Calculated properties

Al2 Cd16 Mg3 Te21 in Cm, closely spaced impurity pair by r2SCAN -> unit cell dimension a 7.951 Å, cell length b 13.78 Å, unit-cell edge length c 26.79 Å, minimum distance between the two aluminum atoms 5.146 Å
Au1 Pd1 Sn4 in P4/mmm, Sb atom occupying a Sn lattice site, 1 out of 16 by r2SCAN -> unit cell dimension a 4.666 Å, unit-cell edge length c 6.631 Å, average of the 10 shortest interatomic distances from the doping site 3.148 Å, change in average atomic volume 0.328 %
Co2 Ni1 Si5 Ti1 in P3m1, Nb atom occupying a Ti lattice site, 1 out of 4 by PBEsol -> unit cell dimension a 3.801 Å, unit-cell edge length c 9.489 Å, average of the 10 shortest interatomic distances from the doping site 2.604 Å, change in average atomic volume 0.577 %
Al2 Bi1 O8 Sb1 in Cmmm, Hg atom occupying an Al lattice site, 1 out of 4 by r2SCAN -> unit cell dimension a 6.455 Å, cell length b 6.634 Å, unit-cell edge length c 6.356 Å, average of the 6 shortest interatomic distances from the doping site 2.192 Å, change in average atomic volume 6.332 %
B4 Mo3 V3 in C2, Cr atom occupying a vanadium lattice site (6-fold site), 1 out of 9 by r2SCAN -> unit cell dimension a 8.243 Å, cell length b 8.246 Å, unit-cell edge length c 3.088 Å, average of the 6 shortest interatomic distances from the doping site 2.276 Å, change in average atomic volume -0.445 %
O6 Pb1 Ra2 Te1 in Fm3̄m by r2SCAN -> unit cell dimension a 8.753 Å
Cr4 Hf1 Mo1 in F4̄3m by r2SCAN -> unit cell dimension a 6.908 Å
Ag1 Al1 O2 in P6₃/mmc, Fe atom occupying an Ag lattice site, 1 out of 8 by r2SCAN -> unit cell dimension a 2.876 Å, unit-cell edge length c 12.18 Å, average of the 2 shortest interatomic distances from the doping site 1.949 Å, change in average atomic volume -0.930 %
Co5 Mo1 Pt1 Ta1 in Amm2, Zr atom occupying a Ta lattice site, 25% Zr doping by PBEsol -> unit cell dimension a 4.150 Å, cell length b 5.265 Å, unit-cell edge length c 8.886 Å, average of the 12 shortest interatomic distances from the doping site 2.631 Å, change in average atomic volume 0.744 %
Al7 Co1 in P2/m, Ge atom occupying an Al lattice site (site 2 of 5), 3.57% Ge doping by r2SCAN -> unit cell dimension a 4.683 Å, cell length b 2.809 Å, unit-cell edge length c 9.068 Å, average of the 12 shortest interatomic distances from the doping site 2.834 Å, change in average atomic volume 0.197 %
Fr2 Ga3 in Fmmm by r2SCAN -> unit cell dimension a 8.819 Å, cell length b 8.819 Å, unit-cell edge length c 17.63 Å
CdI2-type HfTe₂, Zn atom occupying a Hf lattice site, 1 out of 9 by r2SCAN+rVV10 -> unit cell dimension a 3.968 Å, unit-cell edge length c 6.688 Å, average of the 6 shortest interatomic distances from the doping site 2.870 Å, change in average atomic volume -1.386 %